DFT results

At the TASK on r²SCAN+rVV10 geometries level, 2H-phase MoSe₂ (P63/mmc) with 12.5% substitution of V for Mo (dopant density 2.0×10²¹ cm⁻³) (layered bulk crystal, periodic neutral dopants, pristine r2SCAN+rVV10 cell, no SOC) (remark: not checked against measurements) shows a fraction of the conduction band edge state on vanadium of 12 % and a difference in conduction band edge energy between spin channels (minority minus majority) of 0.096 eV.